First-principles data

| Crystal | Symmetry | System | Theory | Remark | Reciprocal of the direction-averaged inverse hole effective mass [m₀] |
|---|---|---|---|---|---|
| ordered Mg0.5Zn0.5O | Cm, monoclinic | +2% biaxial strain in the (010) plane, other dimensions held | PBEsol | doubtful | 0.887 |
| ordered Hf0.25Zr0.25Ti0.5O2 | Cmm2, orthorhombic | +1% uniaxial strain along [100], other dimensions held | MS2 | - | 2.363 |
| LaY3O6 | R3, rhombohedral | +2.4% biaxial strain in the (0001) plane, other dimensions held | PBEsol | doubtful | 1.964 |
| ZrSiO4 (zirconium silicate) | P2_1/c, monoclinic | - | TASK | doubtful | 2.160 |